Simulation summary

* Zn5S4Te [I-4, No. 82]: PET-OMat-S+D3(BJ) (machine-learned potential) bulk modulus 69 GPa
* Hg4Sn3PbS4 [P3m1, No. 156]: DFT-PBEsol bulk modulus 29 GPa
* MgPtH4 [Immm, No. 71]: DFT-PBEsol bulk modulus 42 GPa
* AgCd2GaSe4 [I-42m, No. 121]: DFT (r2SCAN) bulk modulus 55 GPa
* HfAlC2 [P4/mmm]: DFT-PBEsol bulk modulus 212 GPa
* Cs2AlH5 [P4/mmm, No. 123]: PET-MAD-S 1.6 (machine-learned potential) bulk modulus 17 GPa
* Ca4YScTe6 [C2/m, No. 12]: MACE-MPA-0 (machine-learned potential) bulk modulus 40 GPa
* Zn2Si [Fm-3m, No. 225]: hybrid DFT (HSE06) bulk modulus 76 GPa
* Cd5Hg3S8 [P3m1, No. 156]: DFT-PBEsol bulk modulus 61 GPa
* SrCa2N2 [P-3m1, No. 164]: DFT-PBEsol bulk modulus 69 GPa
* Ca4SSe3 [P4/mmm, No. 123]: PET-OMAD-S (machine-learned potential) bulk modulus 52 GPa
* Ti4ZnInO2 [P-6m2, No. 187]: MACE-MPA-0 (machine-learned potential) bulk modulus 142 GPa
* Ni3N [P-6m2, No. 187]: DFT-PBEsol bulk modulus 222 GPa
* LuSb2O4Cl [P4/mmm, No. 123]: DFT-PBEsol bulk modulus 89 GPa
* CuHg2GaSe4 [I-4, No. 82]: DFT-PBEsol bulk modulus 60 GPa
* RbICl2 [R-3m, No. 166]: DFT (LDA) bulk modulus 19 GPa
* Fe2SnGe [Fm-3m, No. 225]: DFT-PBEsol bulk modulus 182 GPa
* Y2ScAlS6 [R3, No. 146]: MACE-MPA-0+D3(BJ) (machine-learned potential) bulk modulus 81 GPa
* La4PdPtSi6 [C2, No. 5]: hybrid DFT (HSE06) bulk modulus 101 GPa
* HfTiS4 [Imma, No. 74]: PET-OMAD-S (machine-learned potential) bulk modulus 46 GPa
* Ta2RhCu [P4/mmm, No. 123]: DFT-PBEsol bulk modulus 223 GPa
* Zn6SSe4Te [P3m1]: DFT-PBEsol bulk modulus 63 GPa
* ScZn3InO6 [R3m, No. 160]: DFT-PBEsol bulk modulus 150 GPa
* MgCdO2 [I-42d, No. 122]: PET-OMAD-S (machine-learned potential) bulk modulus 110 GPa
* ThTeF2 [Pmmn]: SevenNet-0+D3(BJ) (machine-learned potential) bulk modulus 86 GPa
* Y6Al2N [Fm-3m, No. 225]: PET-OMAD-S (machine-learned potential) bulk modulus 63 GPa
* La2YMg [Pmmm, No. 47]: DFT-PBEsol bulk modulus 33 GPa
* K2NaYI6 [R3, No. 146]: PET-MAD-S 1.6 (machine-learned potential) bulk modulus 13 GPa
* V4Pd [Fmmm, No. 69]: PET-OMat-S (machine-learned potential) bulk modulus 176 GPa
* Cd4Zn2Se5Te [P3m1, No. 156]: PET-OMat-S (machine-learned potential) bulk modulus 44 GPa
* HfTaGaC [P-3m1, No. 164]: hybrid DFT (HSE06) bulk modulus 179 GPa
* Ag2SnGeTe4 [Fmm2, No. 42]: DFT-PBEsol bulk modulus 35 GPa